WRu3Al2 (101) (space group P4/mmm), 11.4 Å film by r2SCAN → calculated E_gap 0.00 eV
Fr2Na3I5 (space group C2/m), (010) surface, 4.9 Å film by HSE06 → calculated E_gap 4.49 eV
scheelite-type barium molybdate(VI) (space group I41/a), (001)-oriented surface, 9.5 Å film by GW (G₀W₀@r2SCAN) → calculated E_gap 7.12 eV; vs experimental value: bulk BaMoO4 (scheelite, I41/a): optical gap = 4.5 eV (powder, ball-milled 5 h at 500 rpm, crystallite size 24 nm, UV-Vis absorption)
Ir3Sn4, (10-11)-oriented film, about 7 Å thick, with Ge for the outermost Sn by HSE06 → calculated E_gap 0.00 eV